According to PBE0-D3(BJ)//ωB97X-D3(BJ), formation of a rearranged OCH2CF3⁺ ion via e⁻ + CF3CH2OH → OCH2CF3⁺ + H + 2e⁻ in the gas phase (parent molecule: 2,2,2-trifluoroethanol) has a thermochemical threshold energy at 0 K of 12.26 eV.
At the RPBE at r2SCAN's lattice level, an Al–B defect pair (Al_Si–B_Si) in 3C-silicon carbide (3C polytype, charge 0, Cs symmetry, local vibrational mode: the only one, mostly of atoms other than the defect's B, in a phonon gap) (remark: its lab check passed, but had no case like this) shows a harmonic wavenumber of 701 cm-1.
At the harmonic transition-state theory on RPBE//rev-vdW-DF2 level, the reaction Al(CH3CH(CH2)CH3)(EtCp)* → Al(EtCp)* + CH3CH(CH2)CH3* on Al/Ni-terminated NiAl(110) shows a log10 of the forward rate constant in s⁻¹ (200 °C) of 7.9, a log10 of the forward rate constant in s⁻¹ (300 °C) of 8.6, a log10 of the forward rate constant in s⁻¹ (400 °C) of 9.2 and a log10 of the backward rate constant in s⁻¹ (300 °C, per site at unit coverages) of 6.5.
At the B2GP-PLYP-D3(BJ)//ωB97X-D3(BJ) level, gaseous ZrEt⁺ (triplet, rearranged, cation of: ethylzirconium) (remark: the singlet is spin-contaminated, so the true gap is probably about twice this) shows an electronic energy of the singlet relative to the triplet of 0.22 eV.